First-principles data

When Rh2OS2 (space group C2/c) is calculated with r2SCAN+rVV10, the ρ is 6.76 g/cm^3, the energy relative to the most stable decomposition products is 69 meV atom⁻¹ and the cohesive energy of the solid is 4.82 eV atom⁻¹.

We ran r2SCAN+U on HfMoO4 (space group P21/c) and found that its ρ is 7.83 g/cm^3 and its energy relative to the most stable decomposition products is 44 meV atom⁻¹.

We ran r2SCAN on GeSe2S (space group Pna21) and found that its ρ is 3.99 g/cm^3, its energy relative to the most stable decomposition products is 29 meV atom⁻¹ and its cohesive energy of the solid is 3.21 eV atom⁻¹.

When Al3NTe3 (space group Cm) is calculated with r2SCAN+rVV10, the ρ is 4.29 g/cm^3, the energy relative to the most stable decomposition products is 105 meV atom⁻¹ and the cohesive energy of the solid is 4.11 eV atom⁻¹.

When Sc3NbN4 (space group I4/mmm) is calculated with r2SCAN, the ρ is 5.34 g/cm^3, the energy relative to the most stable decomposition products is 55 meV atom⁻¹, the cohesive energy of the solid is 6.68 eV atom⁻¹ and the N(E_F) is 0.27 per eV per atom.

We ran r2SCAN on ZrFe4P2 (space group P42/mnm) and found that its ρ is 6.96 g/cm^3, its energy relative to the most stable decomposition products is -7 meV atom⁻¹, its cohesive energy of the solid is 5.06 eV atom⁻¹ and its N(E_F) is 0.54 per eV per atom.

When Co3Sn3As4 (space group Fm-3m) is calculated with r2SCAN+rVV10, the ρ is 7.43 g/cm^3, the energy relative to the most stable decomposition products is 295 meV atom⁻¹, the cohesive energy of the solid is 3.65 eV atom⁻¹ and the N(E_F) is 0.41 per eV per atom.

When OsSe6 (space group P-3) is calculated with r2SCAN+rVV10, the ρ is 6.69 g/cm^3, the energy relative to the most stable decomposition products is 136 meV atom⁻¹, the cohesive energy of the solid is 3.53 eV atom⁻¹ and the N(E_F) is 0.14 per eV per atom.

When AcW2As5 (space group P-1) (without spin polarization) is calculated with r2SCAN+rVV10, the ρ is 9.22 g/cm^3, the cohesive energy of the solid is 4.95 eV atom⁻¹ and the N(E_F) is 0.185 per eV per atom.

When GaSiSb (space group Imm2) is calculated with r2SCAN+rVV10, the ρ is 4.79 g/cm^3, the energy relative to the most stable decomposition products is 88 meV atom⁻¹ and the cohesive energy of the solid is 3.60 eV atom⁻¹.

We ran r2SCAN on Nb11Ge4 (space group C2/m) (no spin) and found that its ρ is 8.35 g/cm^3, its cohesive energy of the solid is 6.16 eV atom⁻¹ and its N(E_F) is 0.471 per eV per atom.

We ran r2SCAN+U on Ni3SnTeO8 (space group R-3m) and found that its ρ is 5.87 g/cm^3, its energy relative to the most stable decomposition products is 413 meV atom⁻¹ and its N(E_F) is 0.34 per eV per atom.